With PBEsol on HSE06 geometries, we obtain for an iron interstitial in Si (charge +1, spin 3/2, about C3v symmetry, nucleus: Si with 4 Si at 2.33 to 2.35 Å, 4.8 Å from the atom with the most spin) a net spin on the atom (in its Voronoi cell) of 0.025 electrons.